Simulation summary

[r²SCAN+rVV10] lithium chloride LiCl3 (space group Pnma, orthorhombic): magnetization M = 0.00 μB per atom
[r²SCAN+rVV10] SnI2Cl6 (space group P-1): magnetization M = 0.00 μB per atom
[DFT-r2SCAN] LaLuHgCd (space group F-43m): magnetization M = 0.00 μB per atom
[DFT-r2SCAN] HoAlGeO (space group P4/nmm) (remark: 4f moments left out): magnetization M = 0.00 μB per atom
[r²SCAN+rVV10] intermetallic Zr5Ru (space group P4/mmm, tetragonal): magnetization M = 0.00 μB per atom
[r²SCAN+rVV10] Pb(OH)2 (lead hydroxide) (space group Fdd2, orthorhombic): magnetization M = 0.00 μB per atom
[r²SCAN+rVV10] Pb6MoO6(BO3)2 (space group Cmcm): magnetization M = 0.00 μB per atom
[DFT-r2SCAN] TlAlF4 (thallium tetrafluoroaluminate) (space group I4/mcm, tetragonal): magnetization M = 0.00 μB per atom